DFT results

Formula & Symmetry & Method & Mean atomic volume [Å^3/atom] \\
\hline
monoclinic FeCoRh2As4 & Cc & r²SCAN & 14.4 \\